Task: estimate the r2SCAN result for dissolved Ti in Mo3Al (space group Pm-3n) (rich limits set by the pure elements or spontaneous vacancies, ignoring other compounds) (remark: this method missed its lab check; this route is in doubt).
Answer: activation energy for Mo-vacancy-mediated diffusion at equilibrium under Mo-rich conditions, referenced to the most stable site 6.81 eV and equilibrium activation energy Q for diffusion via Mo vacancies in the Al-rich limit, measured from its lowest-energy site 6.46 eV

Task: estimate the optB86b-vdW on r²SCAN geometries result for dissolved Ir in Mo2C (space group Pbcn) (rich limits set by the pure elements or spontaneous vacancies, ignoring other compounds) (remark: the same calculation in r2SCAN missed its lab check).
Answer: activation energy for Mo-vacancy-mediated diffusion at equilibrium under Mo-rich conditions, referenced to the most stable site 5.03 eV and equilibrium activation energy Q for diffusion via Mo vacancies in the C-rich limit, measured from its lowest-energy site 4.75 eV